Calculated properties

We ran PBEsol on the band of the symmetric C-H stretch of CH3 bonded to Si (2 modes per cell) at the reacting site before the step O-H* + O-SiMe2(NMe2)* → (O)2SiMe2* + HNMe2 (earlier: SiMe2(NMe2)2 binds at O-H and loses NMe2 as HNMe2) on OH-terminated amorphous SiO2 (4.1 OH nm⁻²) (1.5 nm² cell) (remark: not checked against measurements; one small patch, and a learned potential made the glass; rough, from few k-points) and found that its I_IR per cell (in-plane, x + y) is 2.7 km/mol.